{"compound": "orthorhombic MoHfN2", "space_group": "Pnma, #62", "method": "DFT (PBEsol)", "electronic DOS in a window of about ±0.4 eV centered on the Fermi energy [states/eV per atom]": 0.266}
{"compound": "monoclinic TiTa3C3Si", "space_group": "Cm, #8", "system": "(010) surface plane, 6.1 Å thick film", "method": "DFT (PBEsol)", "average nearest-neighbour interatomic distance [Å]": 2.105, "slab thickness d between the centres of the outermost atoms [Å]": 5.924, "shortest interatomic distance [Å]": 1.996}
{"compound": "tetragonal Ru5Nb4Ta", "space_group": "P4/m, #83", "method": "PET-OMAD-S (machine-learned potential)", "enthalpy of formation [eV/atom]": -0.21}
{"compound": "trigonal Al4AsSb3", "space_group": "P3m1, #156", "system": "(11-20) surface plane, 8.5 Å thick film", "method": "HSE06 hybrid DFT", "average nearest-neighbour interatomic distance [Å]": 2.562, "slab thickness d between the centres of the outermost atoms [Å]": 7.112, "shortest interatomic distance [Å]": 2.399}
{"compound": "WMoS2Te2", "space_group": "Pm", "system": "sheet, 2 layers", "method": "rev-vdW-DF2", "optical absorption of the free-standing film at λ = 589 nm [%]": 20.80, "optical absorption of the free-standing film at λ = 193 nm [%]": 19.91}
{"compound": "monoclinic RuTaTi4", "space_group": "C2/m, #12", "system": "(010) surface plane, 11.1 Å thick film", "method": "HSE06 hybrid DFT", "remark": "doubtful: it includes the strain energy of another functional's geometry", "surface energy per unit area [J/m^2]": 2.29}
{"compound": "TaVRuAl", "space_group": "F-43m", "system": "(110) surface, 8.7 Å film", "method": "DFT-LDA", "vacuum work function [eV]": 4.75}
{"compound": "orthorhombic SnSi3C2Ge2", "space_group": "Fmm2, #42", "method": "MACE-MPA-0 (machine-learned potential)", "remark": "doubtful: it relaxed to a cell whose proportions differ from the given one's by over 8%", "volume per atom [A^3/atom]": 16.7}
{"compound": "L12 Rh3Nb", "system": "Pd on the Rh site, 8.33% Pd doping", "method": "revTPSS", "electronic DOS in a window of about ±0.4 eV centered on the Fermi energy [states/eV per atom]": 0.632}
{"compound": "ScSi2NbO8", "space_group": "I-4", "system": "neutral Nb vacancy, 48-atom cell, from the pure elements", "method": "HSE06 hybrid DFT", "remark": "doubtful: it includes the strain energy of another functional's geometry", "E_f [eV]": 18.13}
{"compound": "SrCuNiF6", "space_group": "C2", "system": "neutral F interstitial, 27-atom cell", "method": "DFT (PBEsol)", "total spin moment ms of the cell [μB]": 10, "largest on-site spin moment [μB]": 1.818}
{"compound": "monoclinic Pd4TiHf2As4", "space_group": "Pm, #6", "system": "Te on the As site (next to 2 Hf, 4 Pd and 1 Ti), substituted fraction x = 1/16", "method": "HSE06 hybrid DFT", "calculated E_LUMO − E_HOMO [eV]": 0.000}